We ran r2SCAN+D3(BJ) on monoclinic ZrSSe (space group P2_1/m) (under biaxial strain of +1.5% in the (100) plane) (remark: without LO-TO splitting) and found that its highest Γ-point phonon frequency is 309 cm-1.

When Ti3Pt3Pb2Si (space group P3m1) is calculated with PBEsol (remark: doubtful), the εs is 27.5.

We ran r2SCAN+SOC on tetragonal NbRh2Cu (space group P4/mmm) (using the ZrRh2Cu cell parameters) and found that its DOS near EF (about ±0.2 eV) is 0.266 states/eV per atom and its average Fermi velocity is 4.791 10⁵ m/s.

When hexagonal ThTlInF6 (space group P-6) (under biaxial strain of -1.5% in the (0001) plane) is calculated with PBEsol, the lowest zone-center optical phonon frequency (negative if imaginary) is 14.39 cm-1, the ⟨ε∞⟩ is 3.595 and the direction-averaged n(0) is 1.896.

When wurtzite boron antimonide is calculated with r2SCAN-L, the atomic volume is 18.1 Å^3/atom.

When rhombohedral B3Al2N3P2 (space group R3m) is calculated with r2SCAN+SOC, the DOS near EF (about ±0.2 eV) is 0.129 states/eV per atom.

We ran PET-OMat-S (machine-learned potential) on orthorhombic Hf2Nb2C3N (space group Pmmm) and found that its bulk modulus B is 260 GPa.

When hexagonal CuAg4In3 (space group P-6m2) (using the AuAg4In3 cell parameters) is calculated with r2SCAN+SOC (remark: doubtful), the DOS near EF (about ±0.2 eV) is 0.370 states/eV per atom.

We ran r2SCAN on AgBC4P2N2 (space group Cmm2) (remark: doubtful: the cell and its end members may not have kept one structure) and found that its enthalpy of mixing ΔH_mix from the P-43m end members AgBC4N4 and AgBC4P4 is -32.56 meV atom⁻¹.

When orthorhombic TaZr2TiN2 (space group Amm2) is calculated with HSE06, the computed band gap is 0.00 eV.

When orthorhombic In4GaAs5 (space group Imm2) is calculated with OFR2, the formation enthalpy is -0.32 eV per atom.

When orthorhombic Hg4SSe2Te (space group Cmmm) (using the Eu4SSe2Te cell parameters) is calculated with PBEsol, the average nearest-neighbor distance is 2.960 Å and the average distance from the Hg site to its 6 nearest neighbors is 3.009 Å.

We ran optB88-vdW on rhombohedral Pb3Zn2S5 (space group R3m) and found that its computed smallest valence-to-conduction band gap at the same k-point is 1.083 eV.

When Na2LiNbS4 (space group P-42m) is calculated with PBEsol, the εs is 3.5.

When orthorhombic tantalum(V) oxide (space group Pmmn) (using the V2O5 cell parameters) is calculated with PET-MAD-S 1.6+D3(BJ) (machine-learned potential), the lowest zone-center optical phonon frequency (negative if imaginary) is 44.55 cm-1.

When ZrMg2Ga (space group I4/mmm) is calculated with HSE06, the computed band gap is 0.00 eV.